Q: What does LDA give for InPa (space group No. 123)?
A: The cell volume per atom is 22.7 Å³/atom.

Task: estimate the the Boltzmann equation for a metal (r2SCAN, scaled by Ziman's formula, with PBEsol's spin-orbit correction) result for hexagonal OsB.
Answer: phonon-limited resistivity at 77 K from the Ziman formula (r2SCAN, including any spin-orbit correction) 0.82 micro-ohm cm

Task: estimate the r²SCAN result for the (111) surface of La3ZrPd12 (space group Im-3m).
Answer: WF 3.79 eV

Task: estimate the r²SCAN result for ordered Hg₀.₂Cd₀.₈Te (space group No. 160).
Answer: r2SCAN electron-phonon coupling constant λ at a doping of 0.1 holes per atom 0.26, logarithmic average frequency of the Eliashberg function α²F(ω) from r2SCAN with 0.1 doped holes per atom 4.6 meV, T_c (anisotropic, r2SCAN, 0.1 holes/atom) 0.0 K and r2SCAN-calculated critical temperature for superconductivity at a hole doping level of 0.1 per atom 0.0 K

Task: estimate the derived from AMSET without the carriers' screening of phonons (r2SCAN's bands fitted to HSE06's, with spin-orbit coupling), and from the phonons' Boltzmann equation (r2SCAN) result for Al2Se3 (space group Cc).
Answer: p-type zT_max at 600 K with κ_lat extrapolated from 300 K 0.103

Q: What does r²SCAN give for Ti4VN4 (space group I4/m)?
A: The ρ is 5.35 g/cm^3, the energy relative to competing phases is 25 meV per atom, the cohesion energy is 6.45 eV atom⁻¹ and the N(E_F) is 0.35 per eV per atom.

Q: What does r2SCAN, for the best-conducting or the mean polarisation give for InPtGe (space group No. 216) (remark: above a zero of ε1 at 2.26 eV that is too damped to count)?
A: The lowest plasmon energy for the electric field along the most conductive direction or averaged over directions is 13.99 eV.

Task: estimate the an independent-particle absorption spectrum (r2SCAN, shifted to HSE06's gap) result for Ga₂PbO₅ (space group No. 63) (gap: HSE06, wavelength: 589, thickness: 500).
Answer: theoretical offset of the absorption edge above E_g 0.69 eV, refractive index at a wavelength of 589 nm 2.13 and optical birefringence at 589 nm 0.196